formula & system & theory & remark & BE(Cl 2p3/2) relative to E$_{vac}$ of the surface prior to adsorption (single-line experimental calibration) [eV] \\
\hline
hydroxylated α-cristobalite SiO$_2$(101) (single silanols, 4.9 OH/nm²) & Cl atom (in Cl3H2MoN; bonded to Mo; accepting 2 H bonds from O) of the adsorbed product of the step O-MoCl4* + NH3 → O-MoCl3(NH2)* + HCl (earlier: MoCl5 binds at O-H and loses Cl as HCl), adsorbed at a surface density of 0.61 × 10¹⁴ per cm² & PBEsol ΔSCF on r2SCAN+rVV10 geometries & its lab check passed, but had no case like this; the product may have lower forms & 204.58 \\